Computed values

[r²SCAN] B-tantala, -1% equibiaxial strain in (100): electron effective mass m* = 2.35 m_e
[HSE] CoPdNi4 (C2/m), -3% uniaxial strain along [100]: calculated band gap Eg = 0.0 eV
[MACE-MPA-0 (machine-learned potential)] rhombohedral Cd4PbSSe4 (R3m, rhombohedral) (remark: without LO-TO splitting): highest Γ-point phonon frequency = 208 cm-1
[GGA-PBEsol] monoclinic RhIr2CoY2 (C2/m, monoclinic): density of states within about 0.2 eV of the Fermi energy = 0.843 states/eV per atom
[GGA-PBEsol] trigonal TaSrAsO6 (P312, trigonal): mean atomic volume = 14 Å³/atom
[PET-OMat-S (machine-learned potential)] cubic PbPd7 (Fm-3m, cubic), constrained to the Ag7Pb lattice: longitudinal wave velocity of the polycrystalline aggregate = 2.644 km s⁻¹, transverse wave speed cT in a polycrystalline solid = 1.180 km s⁻¹, Debye characteristic temperature from elastic data = 148.0 K
[GGA-PBEsol] orthorhombic Al3Cu2NiHfSc2 (Amm2, orthorhombic), +2.4% equibiaxial strain in (001): density of states within about 0.2 eV of the Fermi energy = 0.631 states/eV per atom, strain energy = 10.24 meV/atom, avg. in-plane stress (+ = tension) = 4.197 GPa
[LDA] CO2 (P42/mnm), at 0.5 GPa: frequency of the lowest Γ-point optical mode (negative values denote imaginary frequencies) = 132.0 cm-1
[SevenNet-0 (machine-learned potential)] hexagonal RhAuO2 (P6_3/mmc, hexagonal): VRH shear modulus G = 28.94 GPa, Young's modulus (Voigt–Reuss–Hill average) = 81.84 GPa, elastic stiffness coefficient c11 = 169.3 GPa, elastic stiffness coefficient c12 = 122.8 GPa, elastic stiffness coefficient c13 = 159.7 GPa, elastic stiffness coefficient c33 = 331.0 GPa
[LDA] rhombohedral VBaCl6 (R-3, rhombohedral): calculated band gap Eg = 0.0 eV
[MACE-MPA-0 (machine-learned potential)] monoclinic Pt3CoGeSi3 (Pm, monoclinic): mean atomic volume = 15 Å³/atom
[r²SCAN] monoclinic Mn2CaCs2Te4 (C2/m, monoclinic), (010) biaxial strain, ε∥ = +2.4%, ε⊥ = 0: average distance from each atom to its closest neighbor = 3.042 angstrom, shortest center-to-vertex distance in the Te coordination polyhedron = 2.701 angstrom, maximum first-shell bond length around tellurium = 2.808 angstrom